DFT results

* Bi2 Hg1 Pb1 Te5 in R3m: r²SCAN+rVV10 average volume per atom 34.8 Å³/atom
* Br2 Cl2 Co1 Li2 in Cmmm: HSE formation energy from the elements -1.51 eV atom⁻¹